Calculations on an O atom (bonded to 3 In and 1 Zn; 3.17 Å from the defect) at an O vacancy (charge 0; the missing O was bonded to 1 In, 1 Ga and 1 Zn; nearest metals In at 1.6 Å, Ga at 1.7 Å, Zn at 2.2 Å, Zn at 3.0 Å and Ga at 3.6 Å) in amorphous InGaZnO4 (a-InGaZnO4) with r2SCAN meta-GGA (remark: not checked against measurements; a learned potential made the glass; with the core hole its sign may differ) yield an initial-state chemical shift of the O 1s binding energy from its mean in the defect-free film of 0.35 eV and an initial-state ΔBE(O 1s) vs. the same atom without the defect of 0.08 eV. With harmonic transition-state theory on rev-vdW-DF2, we obtain for the dissociation of adsorbed CN into C and N adatoms on Mo(110) with 10.7 preadsorbed O atoms per nm² (simulation cell of 1.12 nm² in the surface plane) (remark: this method missed its lab check on clean surfaces' barriers; the layer rearranges into a higher form than its reference, and a lower one may exist; the layer has a lower arrangement that the search missed; the barrier may be far too high, as the path may not begin at the reactant's lowest pose; the surface itself rearranges) a log10 of the reverse rate coefficient in s⁻¹ per surface site at 300 °C, for unit coverages of the reacting species of -8.1. With ωB97M-V/C-PCM//B3LYP-D4, we obtain for H3PO4-mediated Si–N bond cleavage in the Si(OH)3-NH2 cluster model of SiN_x in water (1 further explicit water, etchant at 1 mol/L, associative path) (remark: this method missed its lab check) a Gibbs energy change ΔG for forming the prereaction complex from the separated reactants at 25 °C of -10.7 kJ mol⁻¹, a free energy of the Si–O bond-forming transition state TS1 relative to the isolated reactants at 25 °C of -1.7 kJ mol⁻¹, a ΔG of the adduct intermediate with respect to the separate reactants at 25 °C of -39.9 kJ mol⁻¹, a ΔG(TS2, Si–N cleavage + H transfer) vs. separated reactants at 25 °C of -22.3 kJ mol⁻¹ and a ΔG of the product complex vs. separated reactants (25 °C) of -78.5 kJ mol⁻¹. Calculations on MoI3 surface species on a Mo3Si(110) slab with silicon termination with optB88-vdW//rev-vdW-DF2 (remark: the same calculation in rev-vdW-DF2 missed its lab check) yield a ΔE_ads (negative for stable adsorption) of -5.14 eV and a formation energy relative to Mo(s), HI(g) and H2(g) of -4.55 eV. With transition-state theory on rev-vdW-DF2//r2SCAN+rVV10, we obtain for bis(cyclopentadienyl)dihydridomolybdenum adsorbed on a full inhibitor layer of bis(dimethylamino)dimethylsilane (bound by SiMe2(NMe2)2 + H* → SiC4H12N* + C2H7N; 2.1 per nm²), less one molecule per cell, on OH-terminated amorphous SiO2 (4.1 OH nm⁻²) (lateral cell area: 1.45 nm²) (remark: not checked against measurements; one patch of a glass that a learned potential made; the reference layer relaxed to a lower form; the slab has a lower form; with estimated vibrations) an activation energy for molecular desorption from the Arrhenius equation at 250 °C of 0.57 eV, a lg(k_des/s⁻¹), molecular desorption, T = 150 °C of 10.2, a lg(k_des/s⁻¹), molecular desorption, T = 250 °C of 11.6 and a lg(k_des/s⁻¹), molecular desorption, T = 350 °C of 12.4. With DFT-LDA, we obtain for polar orthorhombic (Pca21) HfO2 with Sm on 6.25% of the cation sites and compensating vacancies on 1.56% of the O sites (unstressed, disorder represented by a single Hf30Sm2O63 quasirandom cell) (remark: not checked against measurements) an a lattice parameter of 5.203 Å, a cell length b of 4.998 Å and a c-axis lattice constant of 5.032 Å. With LC-ωPBE-D3(BJ)/SMD//B3LYP-D4 with no outer waters, we obtain for the aqueous conversion of [Hf(C3H2O4)2(H2O)3] (distorted pentagonal bipyramidal, singlet, ligand bound by 4 carboxyl O) to [Hf(C3H2O4)(C3H3O4)(OH)(H2O)2] (pentagonal bipyramidal, singlet, ligand bound by 4 carboxyl O, protonated at carboxyl O) (balanced by liquid water; ligand, in any protonation state: malonate) (remark: not checked against measurements) a standard Gibbs free energy change at 25 °C of 6.9 kJ mol⁻¹. With CCSD(T)//ωB97X-D3(BJ), we obtain for gaseous butyrolactone (name: γ-butyrolactone) an IE_v of 10.39 eV and a first adiabatic ionization energy of 10.03 eV. With optB88-vdW//r2SCAN+rVV10, we obtain for the reaction Mo(MeCp)(CO)2(NO) → Mo(MeCp)(CO)(NO)* + CO (Mo(MeCp)(CO)2(NO) = dicarbonyl(methylcyclopentadienyl)(nitrosyl)molybdenum) on H-terminated Si(100)-(2×1), one H per surface dimer atom (lateral cell area: 1.18 nm²) (remark: not checked against measurements) a ΔE, separated reactants → adsorbed products of 0.15 eV, a reaction energy between isolated reactants and isolated products of 0.32 eV and a gaseous product desorption energy of 0.17 eV. Calculations on Si_Al in corundum (Al2O3) with DD-RSH-CAM (remark: the host's gap may be too wide; this method missed its lab check) yield a (−/+) level relative to the valence band maximum of 8.57 eV and a (−/+) level's depth below the conduction band minimum of 1.41 eV. With PBEsol on r2SCAN geometries, we obtain for Au diffusion via vacancies in AlRu (Pm-3m) (substitutional on the Ru site, paired with V_Ru) (remark: the same calculation in r2SCAN missed its lab check; an upper bound) a diffusion activation energy at constant vacancy concentration of 2.36 eV. Calculations on Mn substituting for Si at the (011) twin boundary in C54 TiSi2 (0.88 solute atoms per nm², with a the shortest axis and c the longest) with RPBE (remark: not checked against measurements) yield an E_seg (best site, relative to the matching site in bulk TiSi2, negative if bound) of -0.42 eV. Calculations on 3-hexyne adsorbed on hydroxylated monoclinic HfO2(-111), with 2.3 terminal OH and 2.3 bridging OH per nm² (associative (non-dissociative) adsorption at 0.76 nm⁻²) with rev-vdW-DF2//r2SCAN+rVV10 (remark: not checked against measurements) yield a binding energy to the surface (negative if bound) of -0.76 eV. With harmonic transition-state theory on RPBE//rev-vdW-DF2, we obtain for the reaction CH3C* → CH2C* + H* on Cu(111) a log10 of the rate constant of the forward reaction in s⁻¹ at 200 °C of -0.7, a log10 of the rate constant of the forward reaction in s⁻¹ at 300 °C of 1.6, a log10 of the rate constant of the forward reaction in s⁻¹ at 400 °C of 3.2 and a log10 of the reverse rate coefficient in s⁻¹ per surface site at 300 °C, for unit coverages of the reacting species of 4.4. Calculations on the reaction cyclo[C(CH(CH3)2)CH2CH2CH(CH3)CHCH]* → cyclo[C(CH(CH3)2)CH2CH2C(CH3)CHCH]* + H* on Ru(10-15) with harmonic transition-state theory on r2SCAN+rVV10//rev-vdW-DF2 (remark: the same calculation in rev-vdW-DF2 missed its lab check on barriers) yield a log10 of the rate constant of the forward reaction in s⁻¹ at 200 °C of 11.6, a log10 of the rate constant of the forward reaction in s⁻¹ at 300 °C of 11.9, a log10 of the rate constant of the forward reaction in s⁻¹ at 400 °C of 12.2 and a log10 of the reverse rate coefficient in s⁻¹ per surface site at 300 °C, for unit coverages of the reacting species of 5.6. Calculations on the decomposition of surface-bound WOBr4 to surface-bound WOBr3 and bromine adatom on W(110) with harmonic transition-state theory on optB88-vdW//rev-vdW-DF2 (remark: the same calculation in rev-vdW-DF2 missed its lab check on barriers; a bond is so stretched that an adsorbate may be little more than its pieces; no saddle, as the path falls straight to the products; a reactant or product has no intact minimum) yield a log10 of the reverse rate coefficient in s⁻¹ per surface site at 300 °C, for unit coverages of the reacting species of 3.0. Calculations on Mg-doped, O-deficient tetragonal ZrO2 (P42/nmc) with Mg on 3.12% of cation sites and compensating vacancies on 1.56% of O sites (on a (111) polar-phase template at +1% epitaxial strain, in its own energetically favored orientation, one Zr31MgO63 quasirandom configuration) with HSE06 on r2SCAN+rVV10 geometries (remark: not checked against measurements) yield a calculated band gap Eg (counting any defect levels) of 5.61 eV. With CCSD(T)//PBE0-D3(BJ), we obtain for the gas-phase reaction Fe(C2H4)(CO)4 → Fe(CO)4 + C2H4 (remark: a ground state's spin is unsure; a large T1 diagnostic) a bond dissociation enthalpy (BDE) at 298 K of 161.2 kJ mol⁻¹. With r2SCAN+rVV10, we obtain for the reaction Ru(tmm)(CO)3 → C7H5O3Ru* + H* (by C-H scission; Ru(tmm)(CO)3 = tricarbonyl(trimethylenemethane)ruthenium) on clean Co(0001) (lateral cell area: 0.84 nm²) (remark: this method missed its lab check on barriers) a transition-state energy relative to the separated reactants of -2.39 eV. With r2SCAN meta-GGA, we obtain for P_O in WO3 (P21/c) (site 4e (2 × W, mean bond length 1.97 Å)) a QTAIM charge of the P atom with the defect in the +3 charge state of 1.54 e. Calculations on the electron-induced dipolar dissociation of gaseous CCl2I into Cl⁻ and CClI⁺ with r2SCAN-D4//ωB97X-D3(BJ) (remark: not checked against measurements) yield a thermochemical threshold at 0 K of 7.95 eV. With HISS, we obtain for N_i in monoclinic Ga2O3 (total magnetic moment 1 μB for q = 0 and 0 μB for q = -1, metastable configuration at q = 0) (remark: the host also self-traps holes; such values missed their lab check) a vertical transition energy for radiative hole capture, initial charge state -1 of 1.59 eV and a vertical optical ionization energy, hole to the valence band, initial charge state 0 of 5.10 eV. Calculations on W_i in ZnTe (F-43m) with r2SCAN+rVV10 (remark: the spin is unsure; a lower state may be missing) yield a number of unpaired spins in charge state +3 of 3, a number of unpaired spins in charge state +2 of 2, a number of unpaired spins in charge state +1 of 1, a number of unpaired spins in charge state 0 of 0.0, an on-site magnetic moment of W in the +3 charge state, integrated over the PAW sphere of 2.32 Bohr magnetons and an on-site magnetic moment of W in the +2 charge state, integrated over the PAW sphere of 1.55 Bohr magnetons. With PBE0-D3(BJ), we obtain for the gas-phase reaction TaF3Cl2 → TaF2Cl2 + F a bond dissociation enthalpy (BDE) at 298 K of 538.1 kJ mol⁻¹ and a ΔS_rxn at 298 K and 1 bar of 146 J/(mol K). With rev-vdW-DF2, we obtain for N2O adsorbed on the Rh (111) facet (remark: this method missed its lab check) a ΔE_ads (negative for stable adsorption) of -0.60 eV and a formation energy w.r.t. NH3(g) + H2O(g) + H2(g) of 3.79 eV. Calculations on *SiBr3I → *SiBr2I + *Br on t-MoSi2(112) (tetragonal phase, Si-terminated) with harmonic transition-state theory on optB88-vdW//rev-vdW-DF2 (remark: the same calculation in rev-vdW-DF2 missed its lab check on barriers; an adsorbate has partly split) yield a log10 of the rate constant of the forward reaction in s⁻¹ at 200 °C of 11.3, a log10 of the rate constant of the forward reaction in s⁻¹ at 300 °C of 11.5 and a log10 of the rate constant of the forward reaction in s⁻¹ at 400 °C of 11.6. Calculations on amorphous indium zinc oxide (1:2 In:Zn) with one O replaced by N (oxygen position formerly bound to zinc at 1.92, 1.99 and 2.08 Å and indium at 2.10 Å, Fermi level at the bottom of the conduction band, relative to half a molecule each of N2 and O2) with DD-PBE0 (remark: a learned potential made the glass; not checked against measurements, and a related check on crystals missed; one site in one model) yield a formation energy in charge state +1 of 4.96 eV and a formation energy in charge state -1 of 3.58 eV. With HSE06 hybrid DFT, we obtain for N_i in TiZrPb2O6 (R3m) a nearest-neighbour N–O distance, charge state +3 of 1.26 Å, a nearest-neighbour N–O distance, charge state 0 of 1.33 Å and a nearest-neighbour N–O distance, charge state -1 of 1.44 Å. With r2SCAN meta-GGA, we obtain for the Si-for-Hf substitution in a metal-insulator-metal structure (W(001) electrodes, orthorhombic Hf0.5Zr0.5O2) (1.0 Å from the outermost electrode plane at interface 1, site bonded to 6 O, 7.5×10¹³ cm⁻²) (remark: one site in one model; the defect moves or rebonds away from this site; includes a wider rearrangement of the stack; not checked against measurements) a formation energy at the electrode Fermi level, referenced to Si and hcp Hf of 1.81 eV. With ωB97X-D3(BJ), we obtain for gaseous MoO(OSi(OH)(OSiH3)2)Cl3 a permanent dipole moment of 2.68 D. Calculations on the gas-phase reaction HfI4 + Si(OH)(NH2)3 → Hf(OSi(NH2)3)I3 + HI (second reactant: a molecular model of a silanol on nitride; surface modeled: silicon nitride) with ωB97X-D3(BJ) (remark: another of the model's groups binds in the highest saddle, which may lie too low) yield an activation entropy at 298 K and 1 bar relative to the separated reactants on the singlet surface of -192.4 J/(mol K) and a zero-point energy of the singlet transition state relative to the separated reactants of -8.1 kJ mol⁻¹. Calculations on an ordered monolayer of the carboxylic acid C12H24O2 (R-COOH → RCOO* + H*, R = undecyl, H* on a surface anion) on TiO2 (anatase, (101) surface, no adsorbates) (grafting density 2.58 molecules/nm², 1 per simulation cell) with BEEF-vdW on rev-vdW-DF2 geometries (remark: not checked against measurements) yield an energy of reaction per attached molecule starting from the unfunctionalised substrate and the gas (negative if downhill) of -1.53 eV.